DFT results

Task: estimate the r2SCAN with semicore states result for an O atom (bonded to 2 In, 1 Ga and 1 Zn at 1.89 to 2.25 Å) in amorphous phase of InGaZnO4 (3 K/ps quench) (sample 8, generated by quenching, no defect introduced) (remark: such values missed their lab check; a learned potential made the glass).
Answer: quadrupole coupling C_Q of ¹⁷O 1.64 MHz